Computed values

| crystal | system | functional | remark | result |
|---|---|---|---|---|
| adsorbate-free Cu (111) facet | O atom (in CO; bonded to C) of the adsorbed product of the step Mo(CO)6 → Mo(CO)5* + CO*, adsorption density 1.14 nm⁻² | r²SCAN on r²SCAN+rVV10 geometries | the product may have lower forms | atoms-in-molecules (AIM) charge on O in the ground state -1.06 e; Bader charge of O with the core hole (hole charge included) -0.72 e; Bader electron gain ΔN of the adsorbate in response to core ionization (overestimates the transferred charge) 1.02 |
| a-Si<sub>3</sub>N<sub>4</sub> slab terminated by NH<sub>2</sub> (4.3 nm⁻²) and NH (4.3 nm⁻²) | tetrakis(tert-butoxo)hafnium adsorbed on a full inhibitor layer of acetylacetone (enol) (bound by Hacac + NH2* → C5H7O2* + NH3; 3.4 per nm²), A = 1.16 nm² per cell | transition-state theory on rev-vdW-DF2//r²SCAN+rVV10 | not checked against measurements; crowded by its periodic images; one patch of a glass that a learned potential made; the slab has a lower form; with estimated vibrations | 150 °C rate constant for desorption as the intact molecule, as log10(k/s⁻¹) 11.5 |
| bare silicon (001) wafer surface, 2×1 reconstructed | neutral P atom on Si's site, A = 2.36 nm² per surface cell | r²SCAN+rVV10 | - | average bond length between P in the outermost atomic layer and its host neighbors 2.31 angstrom; bond length averaged over all bonds from a second-atomic-layer P atom to the host lattice 2.33 angstrom; mean length of the P atom's bonds to the host (in the third atomic layer (between the dimer rows)) 2.37 Å; mean length of the P atom's bonds to the host (in the third atomic layer (under a dimer row)) 2.31 Å; mean length of the P atom's bonds to the host (in the fourth atomic layer (between the dimer rows)) 2.37 Å; mean length of the P atom's bonds to the host (in the fourth atomic layer (under a dimer row)) 2.32 Å |
| gas-phase electron-impact dissociative ionization SnCl<sub>3</sub>I + e⁻ → Cl⁺ + SnCl<sub>2</sub>I + 2e⁻ | - | CCSD(T)//ωB97X-D3(BJ) | not checked against measurements | thermodynamic threshold (T = 0 K) 16.42 eV |
| amorphous WSi<sub>2</sub> with one added Ir atom | initial guess: largest voids, structure relaxed, mean across sites | r2SCAN meta-GGA | not checked against measurements; a learned potential made the glass | solution energy relative to bulk Ir -1.60 eV |
| amorphous SiO<sub>2</sub> surface with an OH density of 4.1 nm⁻² | reaction O-H* + RuO4 → O-RuO3(OH)* at a full inhibitor layer of trimethoxy(phenyl)silane (bound by SiPh(OMe)3 + H* → SiC8H11O2* + CH4O; 2.1 per nm²), less one molecule per cell,, A = 1.45 nm² per cell | HSE06-D3(BJ)//r²SCAN+rVV10 | not checked against measurements; a lower path may exist; one patch of a glass that a learned potential made; the reference layer relaxed to a lower form; the slab has a lower form | apparent barrier (transition state vs. separated reactants) 1.08 eV; activation energy from the adsorbed state 1.75 eV; shift of the transition-state energy by the inhibitor, inhibited less uninhibited surface, each at its best site 0.27 eV |
| dissociative attachment of a free electron to CF<sub>3</sub>CH<sub>2</sub>OCF<sub>2</sub>CHF<sub>2</sub> (gas phase, products CHF<sub>2</sub>CF<sub>2</sub>OCHCF<sub>3</sub>⁻ and H) | parent molecule: 1,1,2,2-tetrafluoroethyl 2,2,2-trifluoroethyl ether | B2GP-PLYP-D3(BJ)//ωB97X-D3(BJ) | not checked against measurements | thermodynamic threshold (T = 0 K) 2.07 eV |
| bare (110) face of tungsten | reaction Hf(NMe2)4 → Hf(NMe2)3* + NMe2* (Hf(NMe2)4 = tetrakis(dimethylamido)hafnium) at a full inhibitor layer of HCOOH (bound by HCOOH → CHO2* + ½ H2; 7.4 per nm²), less one molecule per cell,, 1.48 nm² supercell, gas pressure 10 Pa | transition-state theory on r²SCAN+rVV10 | not checked against measurements; the inhibitors move aside, over an unknown barrier; the product can fall back, so it assumes a further step that takes 1 s; with estimated vibrations | lg(r<sub>net</sub> / s⁻¹) per site, competing pathways excluded, T = 150 °C -17.3; lg(r<sub>net</sub> / s⁻¹) per site, competing pathways excluded, T = 250 °C -17.8; lg(r<sub>net</sub> / s⁻¹) per site, competing pathways excluded, T = 350 °C -18.1 |
| gas-phase dissociation NHiPr⁻ → iPr + NH⁻ | parent molecule: isopropylaminyl radical | ωB97M-V//ωB97X-D3(BJ) | not checked against measurements | dissociation energy D_0 3.70 eV |
| Fd-3m Ge_(1−x)Sn_x with x = 1.56% (6.8×10²⁰ substitutional Sn atoms per cm³) | periodic dopants in the neutral charge state, undoped r2SCAN lattice vectors, spin-orbit effects omitted, bottom of the conduction band taken at L | TASK on r²SCAN geometries | not checked against measurements | doping-induced shift of the lowest level of the split conduction band edge -0.004 eV; unfolded spectral weight of the lowest component of the split conduction band minimum 74 %; shift of the second-lowest split CBM level upon doping 0.135 eV; Bloch spectral weight of the next-to-lowest level of the split CB edge 19 % |
| Si(100)-p(2×2) (clean, buckled dimers) | C atom (in C4H10AlO; bonded to H, O and 2 C) of reacted AlMe2(OiPr) (split into C4H10AlO (on Si) and CH3 (on Si)), adsorption density 0.85 nm⁻² | PBEsol ΔSCF on r²SCAN+rVV10 geometries | its lab check passed, but had no case like this; other products may be lower; less sure, as electrons probably drifted into a level that the hole pulls down | C 1s XPS binding energy referred to the vacuum level of the surface before adsorption and calibrated to a single measured peak 292.13 eV |
| gaseous Ge(NCO)4 | name: tetrakis(isocyanato)germane | ωB97M-V//ωB97X-D3(BJ) | - | proportion of N 2p character in the vertically ionised molecular orbital 63 %; proportion of O 2p character in the vertically ionised molecular orbital 33 %; rms radius of the hole orbital for vertical ionization 2.7 angstrom |